r²SCAN predicts that the pyrochlore Bi$_2$O$_7$Sn$_2$(411) surface [Fd$\bar{3}$m, cubic] has an E$_{vac}$ − E$_F$ of 5.77 eV.
r²SCAN gives the L12 CuNi$_3$(110) surface an E$_{vac}$ − E$_F$ of 4.54 eV.
PBEsol predicts that the (10-10) surface of RhSn [P-62m] has an E$_{vac}$ − E$_F$ of 4.29 eV.
r²SCAN gives the ordered Nb$_3$Sn$_{0.25}$Ge$_{0.75}$(1$\bar{1}$0) surface [P$\bar{1}$, triclinic] an E$_{vac}$ − E$_F$ of 3.83 eV.
r²SCAN predicts that the TcZr$_8$(11$\bar{3}$) surface [C2/m, monoclinic] has an E$_{vac}$ − E$_F$ of 3.89 eV.
r²SCAN predicts that the (31-1) surface of CaY3O2N2 [C2/m] has an E$_{vac}$ − E$_F$ of 2.20 eV.
PBEsol predicts that the (201) surface of Ca5Sm2Rh [C2/m] has an E$_{vac}$ − E$_F$ of 2.77 eV.
r²SCAN gives the AlOs$_2$Ti(201) surface [P4/mmm, tetragonal] an E$_{vac}$ − E$_F$ of 4.05 eV.
r²SCAN predicts that the N$_2$NbZr(10$\bar{1}$4) surface [R$\bar{3}$m, rhombohedral] has an E$_{vac}$ − E$_F$ of 2.44 eV.
r²SCAN predicts that the (10-1) surface of Hf2Zr2Os2PdPtSb4 [C2] has an E$_{vac}$ − E$_F$ of 3.65 eV.
r²SCAN gives the Ca$_2$N$_4$NbTa(111) surface [P2/m, monoclinic] an E$_{vac}$ − E$_F$ of 1.74 eV.
r²SCAN predicts that the AsCu$_3$(001) surface [Pmmn, orthorhombic] has an E$_{vac}$ − E$_F$ of 4.69 eV.